| formula | space group | method | energy of Cr³⁺'s ⁴T2 band [eV] | energy of Cr³⁺'s ⁴T1(F) band [eV] |
|---|---|---|---|---|
| O$_{11}$Ra$_5$Sc$_4$ | Cc | NEVPT2 | 1.68 | 2.65 |